formula, symmetry, case, method, remark, result
Al2GaNi4Y, R-3m, -, r²SCAN+rVV10, -, density of states N(E) averaged over approximately E_F ± 0.2 eV 0.374 states/eV per atom
CoNiB, Fdd2, "(010) surface, 4.6 Å film", DFT-LDA, -, density of states N(E) averaged over approximately E_F ± 0.2 eV 1.024 states/eV per atom; spin polarization near E_F -38.89 %; largest single-site spin moment (m_max) 0.655 μ_B
Ti3Ge2, P4/mbm, "(100) surface, 13.5 Å film", WC, -, density of states N(E) averaged over approximately E_F ± 0.2 eV 1.065 states/eV per atom
Al6Cu3Rh, P3m1, "(11-20) surface plane, 6.2 Å thick film", r²SCAN+D3(BJ), doubtful, density of states N(E) averaged over approximately E_F ± 0.2 eV 0.304 states/eV per atom
Au3Bi2In2, C2/m, "(001) surface plane, 17.2 Å thick film", optB88-vdW, -, density of states N(E) averaged over approximately E_F ± 0.2 eV 0.376 states/eV per atom
InAlSe2, I4/mcm, -, r2SCAN meta-GGA, -, density of states N(E) averaged over approximately E_F ± 0.2 eV 0.075 states/eV per atom
YbFe4Ge2, P42/mnm, "(100) surface, 10.6 Å film", HSE03, -, density of states N(E) averaged over approximately E_F ± 0.2 eV 0.538 states/eV per atom; spin polarization near E_F -29.04 %; largest single-site spin moment (m_max) 2.915 μ_B
Nb2TaW3, P4/mmm, "(110) surface plane, 6.8 Å thick film", HISS+SOC, -, density of states N(E) averaged over approximately E_F ± 0.2 eV 0.655 states/eV per atom
Sn4SbP2, R-3m, -, HISS, -, density of states N(E) averaged over approximately E_F ± 0.2 eV 0.271 states/eV per atom
Ag3Cu2Al3, R3m, "(11-20) surface, 7.1 Å film", DFT-LDA, doubtful, density of states N(E) averaged over approximately E_F ± 0.2 eV 0.327 states/eV per atom
TiTe5, Cmcm, "sheet, 1 layer", HSE06+D3(BJ), -, density of states N(E) averaged over approximately E_F ± 0.2 eV 0.073 states/eV per atom
CoIr2, -, "film with its surfaces parallel to the (110) planes, ~9 Å thick ({100} of the parent cubic lattice)", HSE06 hybrid DFT, -, density of states N(E) averaged over approximately E_F ± 0.2 eV 0.575 states/eV per atom; spin polarization near E_F -2.55 %; largest single-site spin moment (m_max) 2.265 μ_B
Ag4Cu, Cmcm, "(001) surface plane, 6.0 Å thick film", r2SCAN meta-GGA, "doubtful: the k-mesh, or the interpolation on it, may be too coarse", density of states N(E) averaged over approximately E_F ± 0.2 eV 0.341 states/eV per atom
Al2Ba3GeSi, Imm2, "(100) surface plane, 10.7 Å thick film", DFT (PBEsol), -, density of states N(E) averaged over approximately E_F ± 0.2 eV 0.960 states/eV per atom
CuGe2La2Ni, P-6m2, "(11-20) surface plane, 4.2 Å thick film", HSE06 hybrid DFT, -, density of states N(E) averaged over approximately E_F ± 0.2 eV 0.699 states/eV per atom
WMo, Amm2, -, r2SCAN meta-GGA, -, density of states N(E) averaged over approximately E_F ± 0.2 eV 0.501 states/eV per atom
Ag8Sn3, C2/m, "(100) surface plane, 13.6 Å thick film", DFT (PBEsol), -, density of states N(E) averaged over approximately E_F ± 0.2 eV 0.300 states/eV per atom
DyGeTi, -, "film with its surfaces parallel to the (001) planes, ~8 Å thick, outermost Dy replaced by Lu", HSE06 hybrid DFT, -, density of states N(E) averaged over approximately E_F ± 0.2 eV 0.449 states/eV per atom
Mn4Si2Y, Cmmm, "(110) surface plane, 14.7 Å thick film", r²SCAN+rVV10, -, density of states N(E) averaged over approximately E_F ± 0.2 eV 0.771 states/eV per atom
AuBaGe, P-6m2, "(11-20) surface plane, 8.9 Å thick film", DFT (PBEsol), -, density of states N(E) averaged over approximately E_F ± 0.2 eV 1.000 states/eV per atom
As2Ta, I4/mmm, "(110) surface plane, 9.6 Å thick film", optB88-vdW, -, density of states N(E) averaged over approximately E_F ± 0.2 eV 0.348 states/eV per atom
AgFeZr4, -, "film with its surfaces parallel to the (110) planes, ~9 Å thick, outermost Zr replaced by Ta", r2SCAN meta-GGA, -, density of states N(E) averaged over approximately E_F ± 0.2 eV 1.041 states/eV per atom
AlCV2, -, "film with its surfaces parallel to the (11-20) planes, roughly 7 angstroms thick, using the ordered phase's crystallographic axes, outermost aluminum atoms replaced by tin", HISS, -, density of states N(E) averaged over approximately E_F ± 0.2 eV 0.342 states/eV per atom
Ag8Au, -, "film with its surfaces parallel to the (110) planes, ~12 Å slab cut parallel to {100} of the cubic parent structure, with Cu occupying the outermost Ag sites", HSE06 hybrid DFT, -, density of states N(E) averaged over approximately E_F ± 0.2 eV 0.255 states/eV per atom